Calculated properties

B2GP-PLYP-D3(BJ)//ωB97X-D3(BJ) predicts that the gas-phase ion-pair formation e⁻ + GaMe(OH) → Ga(OH)⁺ + CH3⁻ + e⁻ (remark: not checked against measurements) has a 0 K thermochemical limit for the reaction of 10.49 eV.
CCSD(T)//ωB97X-D3(BJ) predicts that the gas-phase ion-pair formation e⁻ + SiHFI2 → SiHFI⁺ + I⁻ + e⁻ (remark: not checked against measurements) has a 0 K thermochemical limit for the reaction of 7.87 eV.